DFT results

Compound, Space group, Case, Method, Remark, Electron effective mass m* [m_e]
scandium indium nitride Sc₂InN₃, #139, -, LDA, doubtful, 0.28
alpha-LiAlO₂, -, +0.8% biaxial strain in the (11-20) plane, r2SCAN, -, 0.52